{"formula": "Si0.5Ge0.5(100)-(2×1), with one F on each dimer atom", "case": "etch step H(g) → H (on the site's neighbour Ge), with the surface's Ge-Ge parted (the first reaction of H• near the Si-Ge back bond of (*Ge)(*GeF)(*Si)SiF), near the site: one Ge that starts bonded to Si at 2.39, Ge at 2.44, Ge at 2.44 and Ge at 2.45 Å, 1.22 nm² cell", "xc": "r2SCAN+rVV10", "remark": "one random arrangement of the alloy", "change in the cell's outward dipole (with the products adsorbed, from the surface before the step) [e Å]": -0.03}